Calculated properties

Crystal & Space group & Theory & Result \\
\hline
Cr1 Se4 V1 & P-6m2 & r2SCAN+rVV10 & hole eff. mass (ab plane) 1.8 m0; hole effective mass along the c axis 1.4 m0 \\
In1 Pt2 Sc2 & P4/mbm & r²SCAN & interband part of Im ε(ω) at a photon energy of 3 eV 12; interband part of Im ε(ω) at a photon energy of 5 eV 8.9 \\